Crystal, Case, Theory, Remark, Result
Cl-terminated Si(001)-(2×1), "reaction BH3(g) + Cl* → BH2* + HCl(g) (exchange with a surface group; the two bonds swap partners) at a surface Si atom, A_cell = 2.36 nm²", HSE06-D3(BJ)//r2SCAN+rVV10, "its k-points omit Γ, so the gap may be too wide", "calculated HOMO–LUMO gap of the thin slab before reaction (including surface states) 2.29 eV; slab HOMO energy vs. vacuum before reaction -6.68 eV; vacuum-referenced LUMO level of the slab prior to the reaction -4.40 eV; calculated band gap of the thin slab at the transition state (surface states included) 2.26 eV; calculated E_gap (thin slab, incl. surface states, after reaction, any gas product removed) 2.29 eV; E_HOMO (slab, vs. vacuum, after reaction, any gas product removed) -6.62 eV"
α-cristobalite SiO2(101) surface with 4.9 single silanols/nm², "etch step (*O)3Si(NH2) + HCl(g) → (*O)3SiCl + NH3(g) (HCl replacing NH2), A_cell = 1.63 nm²", HSE06-D3(BJ)//r2SCAN+rVV10, -, "calculated HOMO–LUMO gap of the thin slab before the step, including surface states 6.96 eV; slab HOMO energy vs. vacuum before the reaction step -8.25 eV; E_LUMO − E_vac of the slab before reaction -1.28 eV; calculated thin-slab E_gap incl. surface states after reaction and desorption of any volatile product 7.70 eV; highest occupied eigenvalue of the reacted slab, referenced to the vacuum level, with no gas-phase products present -9.12 eV; lowest unoccupied eigenvalue of the reacted slab, referenced to the vacuum level, with no gas-phase products present -1.42 eV"